[r²SCAN] Ta4C2SbAs (space group P-6m2): electric field gradient Vzz at C = 0.13 ×10²¹ V/m², quadrupole asymmetry parameter for carbon = 0.00, electric field gradient Vzz at Sb = -11.0 ×10²¹ V/m², quadrupole asymmetry parameter for antimony = 0.00, Sb quadrupolar coupling magnitude = 145 MHz, highest pure quadrupole resonance frequency of antimony = 43.4 MHz
[r²SCAN] Ag4La3P4O2 (space group I4/mmm): unscreened Drude plasma energy = 2.47 eV, lowest unscreened intraband plasma energy over electric-field directions = 0.54 eV, lowest plasmon energy = 1.10 eV, above-plasmon transparency window width = 0.57 eV, absorptance averaged over the solar spectrum in the opaque limit = 62 %, visible light transmittance of a 10 nm film = 40 %
[r²SCAN] Ru2Ho3Ge3 (space group Cmcm): ⟨q_Bader⟩(Ho) = 1.54 e, ⟨q_Bader⟩(Ru) = -1.01 e, ⟨q_Bader⟩(Ge) = -0.86 e
[r²SCAN] Ag5Cu2Ca4 (space group P2/m): ΔHf = -0.20 eV/atom